Computed values

Task: estimate the GGA-PBEsol result for the point defect Ni_{Si} in IrMnCrSi (F-43m, no. 216) (1 in every 8 substituted) (remark: doubtful).
Answer: DOS within ~0.4 eV of E_F 0.560 states/eV per atom, spin polarisation near the Fermi level 57.32 %, M_tot per cell 12.69 μ_B and highest spin magnetic moment among all atomic sites 2.907 μ_B

Task: estimate the HSE06 result for the point defect Al_{Ge} in AgScGe (P-6m2, no. 187) (1 in every 12 substituted).
Answer: DOS within ~0.4 eV of E_F 0.179 states/eV per atom

Q: What does MS-PBEl give for the point defect S_{As} in rock-salt indium arsenide (1 in every 16 substituted) (remark: doubtful)?
A: The DOS within ~0.4 eV of E_F is 0.504 states/eV per atom.

Task: estimate the GGA-PBEsol result for Ga2Cu8ScGd (P-4m2, no. 115).
Answer: DOS within ~0.4 eV of E_F 0.241 states/eV per atom, spin polarisation near the Fermi level -2.26 % and highest spin magnetic moment among all atomic sites 6.787 μ_B

Task: estimate the r²SCAN result for YIr4Ge6 (I-42m).
Answer: DOS within ~0.4 eV of E_F 0.283 states/eV per atom

Task: estimate the HSE12s+SOC result for SnAl2LaSi (Cmcm, no. 63).
Answer: DOS within ~0.4 eV of E_F 0.533 states/eV per atom

Task: estimate the r2SCAN+SOC result for Zn5Zr4Sc (P4/mmm, no. 123).
Answer: DOS within ~0.4 eV of E_F 0.595 states/eV per atom

Q: What does r²SCAN give for Pd8ZnIn2 (C2/m)?
A: The DOS within ~0.4 eV of E_F is 0.431 states/eV per atom.